the reaction Ti(N(CH3)2)4(g) + 2/3 Si3H8(g) → TiSi2(s) + 2 HN(CH3)2(g) + 2 CH3NCH2(g) + 8/3 H2(g) was studied in r2SCAN+rVV10//rev-vdW-DF2 (remark: this method missed its lab check, putting depositions too far uphill), where its reaction energy (electronic) equals 2.37 eV, its free energy of reaction, ΔG_r, at 200 °C and a partial pressure of 1 bar for each gas equals -0.87 eV, its free energy of reaction, ΔG_r, at 300 °C and a partial pressure of 1 bar for each gas equals -1.49 eV and its free energy of reaction, ΔG_r, at 400 °C and a partial pressure of 1 bar for each gas equals -2.10 eV.
Within r2SCAN+rVV10, GaMe3 adsorbed on bare amorphous Al2O3 (0.90 intact molecules per nm²) (remark: partly dissociated, with a bond stretched by over 18%; one small patch, and a learned potential made the glass; at best metastable, as a reacted form is lower in r2SCAN+rVV10) is found to have a surface distortion energy of 0.90 eV, an adsorbate deformation energy of 1.92 eV, a ΔE_int of the deformed adsorbate and slab of -4.73 eV and an adsorption energy contribution from nonlocal vdW correlation of -0.28 eV.
One impact of a neutral 25 eV Xe atom on uncovered TiN(100) substrate (incident along the normal, aimed at a point 0.1 Å from the highest Ti atom, on a line that passes 0.10 Å from Ti 0.2 Å below the top and 0.10 Å from N 2.2 Å below the top, slab at 0 K, at the moment of the greatest force on the projectile) was studied in PBEsol on r2SCAN geometries (remark: not checked against measurements; one trajectory, not a mean), where its potential energy with respect to the substrate at rest and the projectile at infinite separation equals 9.07 eV.
Within r²SCAN, interstitial He in W (space group Pm-3n) (most stable site, He next to 4 W, He taken from He gas) (remark: not checked against measurements) is found to have a solution energy without ZPE correction of 5.74 eV and an E_sol (with ZPE) of 5.83 eV.
Within r²SCAN, Si-site Tl impurity at the 30-degree Shockley partial dislocation in cubic Si (space group Fd-3m) (Burgers vector 1/6⟨112⟩, line along ⟨110⟩, glide plane (111), core structure: glide set, with its core atoms paired along the line, one defect per 15.4 Å of line) is found to have a distance between Tl and its closest neighboring atom at the core, charge -1 of 2.54 Å, a Loewdin partial charge of the thallium atom at the dislocation core, for overall defect charge -1 of -0.20 e, a distance from the dislocation core center to the most stable site, q = -1 of 3.2 Å and a percentage excess in Voronoi volume, in the pristine core, at its preferred site in charge state -1 of 5.3 %.
An O atom (bonded to 1 In and 2 Ga; 3.75 Å from the defect) at an O vacancy holding one H (charge +1; as H on metal; the missing O was bonded to 1 In and 2 Ga; nearest metals Ga at 1.6 Å, Ga at 2.0 Å, In at 2.5 Å, Ga at 3.3 Å and Ga at 3.6 Å) in amorphous In-Ga oxide (In:Ga = 1:5) was studied in LAK on r2SCAN geometries (remark: such values missed their lab check; a learned potential made the glass), where its nuclear quadrupole coupling constant C_Q of ¹⁷O equals 5.33 MHz.
Within r2SCAN molecular dynamics, the recoil ejection of Zr from the surface of monoclinic ZrO2(-111) hydroxylated with 4.5 bridging OH/nm² (kick along the outward normal to the Zr atom, which has 6 Zr-O bonds to the surface and lies 2.05 Å below the highest atom, 1.33 nm² cell at 0 K, one trajectory after a recoil of 23.0 eV, the departing fragment being the kicked atoms with any ligands that hung on them, less any that have broken away) (remark: may be off, as the trajectory didn't conserve energy well) is found to have a fragment magnetic moment from atomic-sphere integration, t = 90.88 fs of 0.00 μ_B, a fragment magnetic moment from atomic-sphere integration, t = 131.77 fs of 0.00 μ_B, a fragment magnetic moment from atomic-sphere integration, t = 166.27 fs of 0.00 μ_B and a fragment magnetic moment from atomic-sphere integration, t = 192.8 fs of 0.00 μ_B.
SiH3 adsorbed on Ru(0001) precovered with 6.9 Cl per nm² (1.02 nm² cell) was studied in rev-vdW-DF2, where its total net Bader charge summed over the adsorbate atoms equals 0.36 e, its work function change upon adsorption, ΔΦ equals -0.11 eV and its highest adsorbate normal-mode frequency (harmonic approximation) equals 2165 cm-1.
Within PBEsol ΔSCF on r2SCAN+rVV10 geometries, a Mo atom (bonded to 6 F) of intact adsorbed MoF6 on clean Al(111) (surface coverage 0.91 nm⁻²) (remark: its lab check passed, but had no case like this; its calibration, in a metal, may not carry over; at best metastable, as a reacted form is lower; about the mean of a spin-split line; less sure for a transition metal in a compound) is found to have a Mo 3d5/2 binding energy (referenced to the Fermi level, calibrated to one measured line) of 229.34 eV.
An O vacancy (charge 0; 1.9 Å into the amorphous SiO2 from the interface; nearest its centre are Si at 1.4 Å, Si at 1.4 Å and O at 2.4 Å) in a stack of monoclinic HfO2(001) on amorphous SiO2 was studied in PBEsol on HSE06 geometries (remark: atoms' shifts narrowly missed their lab check; one small model of the interface), where its defect-induced initial-state ΔE_B(O 1s) for one atom at a distance of 2.8 Å from the defect center equals -0.05 eV, its defect-induced initial-state ΔE_B(O 1s) for one atom at a distance of 3.1 Å from the defect center equals 0.01 eV, its defect-induced initial-state ΔE_B(O 1s) for one atom at a distance of 3.4 Å from the defect center equals -0.07 eV, its defect-induced initial-state ΔE_B(Si 2p) for one atom at a distance of 3.5 Å from the defect center equals 0.04 eV, its defect-induced initial-state ΔE_B(O 1s) for one atom at a distance of 3.6 Å from the defect center equals 0.04 eV and its defect-induced initial-state ΔE_B(Hf 4f) for one atom at a distance of 3.6 Å from the defect center equals -0.04 eV.
Within PBEsol ΔSCF on r2SCAN+rVV10 geometries, a surface Ti atom (bonded to 5 O, and to F of the adsorbate; 0.8 Å below the adsorbate-free surface's top heavy atom; one of 2 alike) beside intact adsorbed hexafluorobutadiene on clean anatase-TiO2(101) slab (surface coverage 0.86 nm⁻²) (remark: its lab check passed, but had no case like this; its calibration, in a metal, may not carry over; at best metastable, as a reacted form is lower; less sure, as electrons probably drifted into a level that the hole pulls down; less sure for a transition metal in a compound) is found to have a Ti 2p3/2 BE (vs. E_vac of the adsorbate-free surface, one-point calibration to experiment) of 462.90 eV.
Within TASK on r2SCAN+rVV10 geometries, a polar Pca2_1 Hf0.5Zr0.5O2(001) slab between the (110) faces of two tungsten electrodes shorted together (thickness 8 cation planes, ordered alloy, bcc W at the film's in-plane lattice, abrupt single-domain model, polarization from the cubic fluorite reference, at the top interface outermost cations entirely Nb plus 1/2 O per outermost cation, P pointing down, away from the top interface) (remark: not checked against measurements) is found to have an electron barrier shift ΔΦ_e at the upper interface (nonstoichiometric minus stoichiometric) of 0.17 eV.
Within PBEsol (partly with r2SCAN force constants) + T-matrix and Boltzmann transport, a titanium-for-indium substitution in wurtzite InN (space group P63mc) (+1 charge state, 1 × 10²⁰ defects per cm³, excluding phonon scattering by free carriers) (remark: the same calculation in r2SCAN missed its lab check on dopants that give free carriers; the defect's scattering is probably a little low; from a small supercell, whose images affect the defect strongly; the host's gap nearly or wholly closes in this functional) is found to have a mean phonon-defect scattering rate at 0.5 THz (force-constant perturbation only) of 0.0038 ns⁻¹, a mean phonon-defect scattering rate at 1 THz (force-constant perturbation only) of 0.082 ns⁻¹, a mean phonon-defect scattering rate at 1.5 THz (force-constant perturbation only) of 0.61 ns⁻¹, a mean phonon-defect scattering rate at 2 THz (force-constant perturbation only) of 2.8 ns⁻¹, a mean phonon-defect scattering rate at 3 THz (force-constant perturbation only) of 24 ns⁻¹ and a mean phonon-defect scattering rate at 4 THz (force-constant perturbation only) of 38 ns⁻¹.
Within PW6B95-D3(BJ)//ωB97X-D3(BJ), the prereaction complex for the ligand exchange CuI(g) + SiCl4(g) → CuCl(g) + SiCl3I(g) (spin multiplicity 1) (remark: not checked against measurements) is found to have a ΔH(298 K) relative to separated reactants of -64.3 kJ mol⁻¹.
a parallel bilayer of BN sliding from Ab Bc to Ab Ca stacking (under a vertical pressure of 4 GPa, sites lettered from the bottom, anions in capitals) was studied in rev-vdW-DF2 (remark: not checked against measurements; this method probably binds layers somewhat too strongly), where its potential energy barrier for sliding one layer over the other equals 8.98 meV per unit cell and its area-normalized sliding barrier equals 1.648 meV/Å^2.
polar orthorhombic (Pca21) ZrO2 with Er on 6.25% of the cation sites and compensating vacancies on 1.56% of the O sites (clamped to the polar phase's (001) plane at -2% biaxial strain, in its own lowest orientation, one quasi-random Zr30Er2O63 cell) was studied in r2SCAN+rVV10, where its mean Bader charge on Er atoms equals 2.20 e, its mean Bader charge on Zr atoms equals 2.68 e and its mean Bader charge on O atoms equals -1.35 e.